DFT results

With r2SCAN, we obtain for P on Si's site next to a vacancy of Si in 4H-SiC (P63mc) (4H polytype, charge -1, Cs symmetry, atom: the defect's P, with 4 C as neighbours) a largest eigenvalue of the on-site force-constant matrix (all other atoms held fixed) of 38.9 eV/Å², an on-site IFC (intermediate axis, other atoms fixed) of 29.0 eV/Å² and a minimum principal value of the onsite force-constant tensor Φ<sub>ii</sub> (all other atoms clamped) of 25.1 eV/Å².

With r2SCAN, we obtain for the B–N complex (B<sub>Mg</sub>–N<sub>O</sub>) in rock-salt MgO (charge 0, Cs symmetry, atom: the defect's N, with 1 B, 5 Mg and 2 O as neighbours) a largest eigenvalue of the on-site force-constant matrix (all other atoms held fixed) of 40.0 eV/Å², an on-site IFC (intermediate axis, other atoms fixed) of 17.9 eV/Å² and a minimum principal value of the onsite force-constant tensor Φ<sub>ii</sub> (all other atoms clamped) of 14.1 eV/Å².

With r2SCAN, we obtain for P on Ge's site next to Sb on Si's site in zinc-blende SiGe (F-43m) (an ordered alloy, charge 0, C3v symmetry, atom: the defect's P, with 3 Si as neighbours) a largest eigenvalue of the on-site force-constant matrix (all other atoms held fixed) of 15.4 eV/Å², an on-site IFC (intermediate axis, other atoms fixed) of 15.4 eV/Å² and a minimum principal value of the onsite force-constant tensor Φ<sub>ii</sub> (all other atoms clamped) of 2.07 eV/Å².

With r2SCAN, we obtain for interstitial N in wurtzite AlN (P63mc) (charge +3, Cs symmetry, atom: the defect's N, with 1 N and 1 Al as neighbours) a largest eigenvalue of the on-site force-constant matrix (all other atoms held fixed) of 113.2 eV/Å², an on-site IFC (intermediate axis, other atoms fixed) of 4.62 eV/Å² and a minimum principal value of the onsite force-constant tensor Φ<sub>ii</sub> (all other atoms clamped) of 4.12 eV/Å².

Calculations on the Ge–C complex (Ge<sub>C</sub>–C<sub>i</sub>) in C (#227) (charge +1, C1 but nearly Cs symmetry, atom: the defect's C, with 3 C as neighbours) with r2SCAN yield a largest eigenvalue of the on-site force-constant matrix (all other atoms held fixed) of 93.6 eV/Å², an on-site IFC (intermediate axis, other atoms fixed) of 71.5 eV/Å² and a minimum principal value of the onsite force-constant tensor Φ<sub>ii</sub> (all other atoms clamped) of 24.4 eV/Å².

Calculations on the Mg–H complex (Mg<sub>Al</sub>–H<sub>i</sub>) in rhombohedral LaAlO<sub>3</sub> (#167) (charge -2, C1 symmetry, atom: the defect's H, with 2 La, 4 O and 1 Mg as neighbours) with r2SCAN (remark: may depend on the cell's size and k-points) yield a largest eigenvalue of the on-site force-constant matrix (all other atoms held fixed) of 12.5 eV/Å², an on-site IFC (intermediate axis, other atoms fixed) of 4.78 eV/Å², a minimum principal value of the onsite force-constant tensor Φ<sub>ii</sub> (all other atoms clamped) of 4.29 eV/Å² and a decrease in harmonic zero-point energy on replacing hydrogen with deuterium of 72 meV.